Calculated properties

## Mg3Rh3In (space group R-3m), Co(Rh), Co doping level: 16.7%
DFT (LDA) results
N(E) within ~0.4 eV of E_F: 0.498 states/eV per atom

## ScHfZr2N (space group P2/m), Sn(Zr), sublattice concentration 1/12
HISS results
N(E) within ~0.4 eV of E_F: 0.595 states/eV per atom

## ScCu2O4 (space group C2/c), Lu(Sc), sublattice concentration 1/4
hybrid DFT (HSE06) results
N(E) within ~0.4 eV of E_F: 0.000 states/eV per atom
total magnetization of the cell: 4 μ_B
highest spin magnetic moment among all atomic sites: 0.705 μ_B

## HfZr3O (space group R-3m), N(O), sublattice concentration 1/7
hybrid DFT (HSE06) results
N(E) within ~0.4 eV of E_F: 0.595 states/eV per atom

## TaRuPtPd (space group Pmmm), v(Ta)⁰, cell size N_atoms = 32
hybrid DFT (HSE06) results
N(E) within ~0.4 eV of E_F: 0.543 states/eV per atom

## Nb2W2CN3 (space group P3m1), Ti(Nb) (site 1 of 4), Ti doping level: 25%
HISS results
N(E) within ~0.4 eV of E_F: 0.146 states/eV per atom

## BaCa2Mg2In2 (space group R-3m), Ge substituting for In, 1 in 8
MS0 results
N(E) within ~0.4 eV of E_F: 0.510 states/eV per atom

## Si6CGe5 (space group Pm), As(Ge) (site 2 of 5), sublattice concentration 1/20
DFT (r2SCAN) results
N(E) within ~0.4 eV of E_F: 0.076 states/eV per atom